1. low quartz (SiO2), Li_i center, q = +1: DFT-r2SCAN (remark: such values missed their lab check) initial-state contribution to the O 1s XPS binding-energy shift from the pristine crystal, averaged over 4 atoms 2.0 Å from the defect centre 1.53 eV, initial-state contribution to the O 1s XPS binding-energy shift from the pristine crystal, averaged over 2 atoms 3.0 Å from the defect centre 0.95 eV, initial-state contribution to the O 1s XPS binding-energy shift from the pristine crystal, averaged over 3 atoms 3.4 Å from the defect centre 0.86 eV
2. bixbyite In2O3 [Ia-3], interstitial N, charge +1, spin 1, about C1 symmetry, nucleus: In with 5 O at 2.07 to 2.22 Å and 1 N at 2.42 Å, 2.42 Å from the atom with the most spin: PBEsol on HSE06 geometries quadrupolar coupling constant CQ of ¹¹⁵In 137 MHz, spin-up minus spin-down electron count in the atom's Voronoi cell 0.026 electrons
3. Hf(CH3NCH2)(N(CH3)2)3/HfN(100) (Hf/N-terminated): rev-vdW-DF2 (remark: the program warned about an electronic state) adsorbate net charge from Bader charge analysis -1.00 e, work-function difference between the surface with and without the adsorbate, one adsorbate per 1.54 nm² -0.10 eV, highest harmonic vibrational frequency of the adsorbate 3062 cm-1
4. O_i defect in amorphous In-Ga oxide, cation ratio In:Ga = 1:5, Fermi level at the CBM, chemical potential set by ½O2, site forming a peroxide-type O–O dimer in the 0 charge state, with Ga neighbors at 1.97 and 2.01 Å from one atom and 1.92 and 2.02 Å from the other: DD-PBE0 (remark: a learned potential made the glass; not checked against measurements, and a related check on crystals missed; one site in one model) E_f (q = 0) 0.98 eV, E_f (q = -2) -2.63 eV
5. B_Ti point defect 4.2 Å beneath the Al-terminated (110) surface of γ-TiAl, orientation given in four-atom-cell notation: r2SCAN+rVV10 on rescaled rev-vdW-DF2 geometries (remark: the same calculation in rev-vdW-DF2 missed its lab check on pure metals; the slab may have a lower magnetic state) B-on-Ti defect formation energy E_f (chemical potentials: gas-phase BH3 − 3/2 H2 for B, elemental solid for Ti) 0.89 eV
6. nonpolar layered hexagonal AlN with its layers held flat and magnesium substituting for 4.17% of the cations and oxygen for 4.17% of the anions, fully relaxed, single Al46Mg2N46O2 SQS: r2SCAN+rVV10 mean qB(Al) 2.53 e, mean qB(Mg) 1.71 e, mean qB(N) -2.53 e, mean qB(O) -1.79 e
7. [TaO(OH)4(H2O)]⁻ anion in water, S = 0 state in a distorted octahedral environment: B3LYP-D4/C-PCM with no outer waters d(O–H) of the most positively charged hydrogen 0.970 Å, ZPVE 201.5 kJ mol⁻¹, co-ordination number of the tantalum centre 6
8. GeH4 adsorbed on Si(110), with one H on each top Si atom, coverage 0.80 per nm², intact: r2SCAN+rVV10 deformation energy of the surface 0.00 eV, distortion energy of the adsorbate, E_dist,ads 0.00 eV, interaction energy between the distorted adsorbate and distorted surface -0.15 eV, ΔEc,nl on adsorption (nonlocal dispersion term) -0.10 eV, ΔZPE_ads 0.02 eV, highest harmonic wavenumber of the adsorbate 2169 cm-1
9. 2H-MoS2 [P63/mmc], Er on Mo's site: r2SCAN+rVV10 with HSE06 band edges (remark: a charge may not be stable; this method missed its lab check) lowest stable charge state -3 e
10. interstitial O in amorphous In-Zn oxide (In:Zn = 5:1), at a site where it rests at charge 0 as a peroxide ion, with O bonded to Zn at 1.95 Å, In at 2.36 Å, and O bonded to Zn at 2.12 Å, In at 2.15 Å, Fermi level at the conduction band minimum, against ½O2: DD-PBE0 (remark: a learned potential made the glass; not checked against measurements, and a related check on crystals missed; a single hole may be bound too weakly; one site in one model) E_f (q = -1) 0.59 eV
11. gaseous SiH(OMe)3, name: trimethoxysilane: ωB97X-D3(BJ) centre-to-ligand Si–H distance 1.479 Å, distance from the Si centre to the nearest ligand O atom 1.629 Å, maximum centre-to-ligand Si–O distance 1.641 Å, smallest H–Si–O bond angle 106 °, largest H–Si–O bond angle 113 °, min ∠O-Si-O 106 °
12. cyclo[C(CH2CH3)(SiI2)CHCHCHCH](ads) on CoSi2(111), Si-terminated: RPBE//rev-vdW-DF2 (remark: the same calculation in rev-vdW-DF2 missed its lab check; some starts fell apart, so it may be short-lived) E_form using CH4, SiH4, HI and H2 gases as references 7.36 eV
13. clean (0001) facet of Ru, reaction HfCp2Cl2 → C10H9Cl2Hf* + H* (by C-H scission; HfCp2Cl2 = dichlorobis(cyclopentadienyl)hafnium) at a full inhibitor layer of bis(dimethylamino)dimethylsilane (bound by SiMe2(NMe2)2 → SiC6H17N2* + ½ H2; 1.9 per nm²), supercell area 1.57 nm², p_gas = 10 Pa: transition-state theory on optB88-vdW//r2SCAN+rVV10 (remark: not checked against measurements; an unconfirmed saddle; assumes that the H is carried off; the inhibitors move aside, over an unknown barrier; with estimated vibrations) common logarithm of the net per-site reaction rate in s⁻¹ at 150 °C, competition from other reactions ignored -11.4, common logarithm of the net per-site reaction rate in s⁻¹ at 250 °C, competition from other reactions ignored -9.5, common logarithm of the net per-site reaction rate in s⁻¹ at 350 °C, competition from other reactions ignored -8.2
14. amorphous multicomponent oxide with In, Ga and Zn cations in a mole ratio of 1:1:2, In atom (neighbours O at 2.10, 2.19, 2.21 and 2.24 Å; nearest metal Zn at 3.06 Å; 2.08 Å from the defect) with the most spin in its sphere at an O vacancy (charge +1; the missing O was bonded to 2 In and 1 Ga; nearest metals In at 2.1 Å, Ga at 2.5 Å, In at 2.6 Å, Zn at 3.1 Å and In at 4.0 Å): DFT-r2SCAN (remark: a learned potential made the glass; this form is never the stable one in HSE06) s contribution to the local spin moment in the PAW sphere 0.152 electrons, atomic p spin population (PAW sphere) 0.078 electrons, d spin density integrated over the atom's PAW sphere 0.001 electrons
15. gas-phase reaction GeH3(OEt) → GeH2(OEt) + H: CCSD(T)//PBE0-D3(BJ) ΔH_diss(298 K) of the bond 352.4 kJ mol⁻¹
16. lone Ru ad-atom on Ir(111): DFT-PBEsol (remark: the same calculation in r2SCAN+rVV10 missed its lab check on barriers; functionals disagree on its spin) lowest hopping diffusion barrier 0.354 eV
17. 4H-SiC, Ir_i center, N↑ − N↓ equivalent to 1 μB at q = 0 and 0 μB at q = -1: DFT-r2SCAN (remark: such values missed their lab check) Franck–Condon relaxation energy in charge state 0 after a vertical transition from charge state -1 0.45 eV, Huang–Rhys factor S for relaxation in charge state 0 from the geometry of charge state -1 14, ħΩ (charge 0, 0/-1 configuration coordinate) 27 meV, Franck–Condon relaxation energy in charge state -1 after a vertical transition from charge state 0 0.49 eV, Huang–Rhys factor S for relaxation in charge state -1 from the geometry of charge state 0 15, ħΩ (charge -1, 0/-1 configuration coordinate) 27 meV
18. B1 MgO, C_O center, charge 0, spin 1, about D3d symmetry, nucleus: O with 6 Mg at 2.10 to 2.14 Å, 2.97 Å from the atom with the most spin, mean of 6 alike: DFT-HSE06 PAW-sphere p spin population of the atom 0.031 electrons
19. gas-phase oxidative addition Pt(acac)2 + Si2H6 → Pt(SiH3)2(acac)2, acac: acetylacetonate: r2SCAN-D4//ωB97X-D3(BJ) (remark: the same calculation in ωB97M-V missed its lab check on transition metals' reaction enthalpies) enthalpy change of the reaction at 298 K -102.7 kJ mol⁻¹
20. (110) surface of molybdenum carrying 3.6 Cl per nm² on the terrace, etch step *MoCl3 + *Cl → MoCl4(g) (the Mo is an adatom, and takes Cl from the terrace), 1.12 nm² supercell: transition-state theory on rev-vdW-DF2//r2SCAN+rVV10 (remark: not checked against measurements; the products lie above the transition state) log10 of the rate coefficient for barrier crossing in s⁻¹ at 25 °C 4.3, log10 of the rate coefficient for barrier crossing in s⁻¹ at 250 °C 8.2, log10 of the rate coefficient for barrier crossing in s⁻¹ at 600 °C 10.2
21. the transition state of the gas-phase protolysis CoCp(CO)2 + HI → CoI(CO)2 + CpH, singlet path: ωB97X-D3(BJ) d(H–C) of the forming bond 1.29 Å, H–C Mayer bond order (forming bond) 0.53
22. a-InGaZnO4 obtained at a quenching rate of 270 K ps⁻¹, O atom (bonded to 1 In, 1 Ga and 1 Zn; 3.70 Å from the defect) at interstitial H (charge -1; as a hydroxyl; nearest metals Zn at 2.4 Å, Zn at 2.5 Å, In at 2.7 Å, In at 2.8 Å and Ga at 3.2 Å): DFT-r2SCAN (remark: not checked against measurements; a learned potential made the glass; metals trap two of the electrons, and in HSE06 such forms are almost never as stable as charge +1; without the cell's charged background, about 0.2 eV higher per unit of positive charge; with the core hole its sign may differ) initial-state O 1s core-level shift (CLS) from the mean O binding energy in the defect-free film -0.62 eV, ΔEB(O 1s, initial state) with respect to the same site in the defect-free cell 0.00 eV
23. amorphous multicomponent oxide with In, Ga and Zn cations in a mole ratio of 2:2:1, Ga atom (bonded to 5 O at 1.82 to 2.08 Å), melt-quench model no. 7, without defects: DFT-r2SCAN (remark: such values missed their lab check; a learned potential made the glass) ⁷¹Ga quadrupole coupling constant (C_Q) -13.3 MHz, asymmetry ηQ of the quadrupole coupling tensor 0.15
24. SiH adsorbed on Si-terminated ZrSi2(021) (axes c < a < b): rev-vdW-DF2 (remark: this method missed its lab check) formation energy referenced to gas-phase SiH4 and H2 -0.77 eV